DFT results

Crystal; Space group; Theory; Result
BiLuO3; Pnma; r²SCAN; r2SCAN-calculated ε_inf 5.33
EuCaO2; P4/mmm; r²SCAN; total magnetic moment per atom 1.75 Bohr magnetons per atom
Mn5As2Se2; Cccm; r²SCAN; formation energy per atom -0.64 eV atom⁻¹
MoScLa2O6; R-3; r²SCAN; formation energy per atom -3.29 eV atom⁻¹